chlorine interstitial in a-InGaZnO4, charge -1, as a chloride ion, with Cl bonded to In at 2.65 Å, Zn at 2.75 Å, Zn at 2.75 Å, In at 2.95 Å by DFT-r2SCAN (remark: a learned potential made the glass) -> maximum harmonic wavenumber ν̃_max of the defect atoms, host held fixed 242 cm-1, Bader charge on that Cl atom -0.72 e